Computed values

formula & symmetry & system & method & remark & E_vac − EF [eV] \\
\hline
monoclinic intermetallic Rh5Cu & #12 & (010)-oriented surface, 7.5 Å slab & r2SCAN & - & 5.08 \\
triclinic intermetallic Au13Cu2 & #2 & (100)-oriented surface, 9.9 Å slab & WC & - & 5.13 \\
titanium indium nitride Ti2InN & - & (11-20) film, about 9 Å thick, orientation given in the ordered crystal's axes, with thallium in place of the outermost indium & HSE06 & - & 3.59 \\
trigonal intermetallic Mg6Ir2Ag & #164 & (11-20)-oriented surface, 4.5 Å slab & r2SCAN & - & 3.39 \\
cubic intermetallic YScIrZn & #216 & (110)-oriented surface, 4.7 Å slab & vdW-DF3-opt1 & - & 3.26 \\
CaPdBi & Pnma & (100) surface, 11.1 Å film & r²SCAN+SOC & doubtful: the cells may differ in a second way, such as a distortion that only some of them made, so their differences needn't come from the stated change & 3.80 \\
intermetallic Ta4Rh5 & - & (100) film, ≈8-Å-thick layer, film plane {110} in the underlying cubic frame, outermost Rh exchanged for Ru & LDA & - & 4.24 \\
monoclinic intermetallic La2NiAu2 & #12 & (001)-oriented surface, 10.5 Å slab & PBEsol & - & 3.02 \\
CsUAuSe3 & Cmcm & (110) surface, 12.0 Å film & LDA & - & 4.04 \\
rhombohedral intermetallic La4InGa2 & #166 & (10-11)-oriented surface, 13.4 Å slab & HSE06 & - & 2.66 \\
Ba3O2 & I41md & (110) surface, 5.5 Å film & HSE06 & - & 2.37 \\
tetragonal indium tin telluride In4SnTe5 & #139 & (100)-oriented surface, 6.6 Å slab & PBEsol & - & 4.48 \\
magnesium zinc silicide Mg2ZnSi & - & (010) film, about 8 Å thick, orientation given in the ordered crystal's axes, with calcium in place of the outermost magnesium & r2SCAN & - & 3.06 \\
tetragonal intermetallic Au8Al & #139 & (101)-oriented surface, 7.2 Å slab & LDA & - & 5.30 \\
trigonal hafnium tin selenide Hf2SnSe6 & #162 & sheet, layer count 3 & rVV10 & doubtful & 5.89 \\
tetragonal intermetallic IrGaAl4 & #141 & (010)-oriented surface, 6.3 Å slab & r2SCAN & - & 4.57 \\
intermetallic ZrTiSn & - & (001) film, approximately 8 Å thick, indexed in the unit cell of the ordered structure & r2SCAN & doubtful & 3.37 \\
tetragonal intermetallic Hf3MoRu2 & #123 & (110)-oriented surface, 11.4 Å slab & HISS & - & 4.38 \\
tetragonal intermetallic W2Al5 & #127 & (100)-oriented surface, 4.6 Å slab & HSE06 & - & 4.48 \\
tetragonal intermetallic MgSc4Al5 & #123 & (110)-oriented surface, 4.5 Å slab & r2SCAN & - & 3.49 \\
tetragonal intermetallic Ag4Cu & #129 & (100)-oriented surface, 8.6 Å slab & HSE06 & - & 4.15 \\
tetragonal intermetallic FeRh5Ga4 & #123 & (110)-oriented surface, 4.2 Å slab & HSE06 & - & 4.62 \\
orthorhombic intermetallic Ni8InSn2 & #71 & (001)-oriented surface, 5.5 Å slab & LDA & - & 4.97 \\
tetragonal barium iridium nickel arsenide BaIrNiAs2 & #119 & (100)-oriented surface, 6.0 Å slab & r2SCAN & - & 3.41 \\
monoclinic La6P5S & #12 & (010)-oriented surface, 12.6 Å slab & HSE03 & - & 2.94 \\
monoclinic thallium nickel oxide TlNi3O6 & #12 & (010)-oriented surface, 4.2 Å slab & r²SCAN+rVV10 & - & 6.00 \\
La3GaSi & P21/m & (010) surface, 7.3 Å film & HSE06 & - & 3.32 \\
cubic intermetallic TiMo3 & #225 & (110)-oriented surface, 8.8 Å slab & HSE06 & - & 4.54 \\
rhombohedral intermetallic WPt5 & #155 & (10-10)-oriented surface, 8.3 Å slab & SG4 & - & 4.97 \\
hexagonal intermetallic CaAu3Zn3 & #176 & (0001)-oriented surface, 10.5 Å slab & HSE06 & - & 3.19 \\
calcium chromium oxide CaCrO3 & - & (001) film, thickness ≈ 8 Å & PBEsol & not the ground state & 4.73 \\
rhombohedral indium selenide In3Se & #166 & (11-20)-oriented surface, 5.9 Å slab & rev-vdW-DF2 & - & 4.11 \\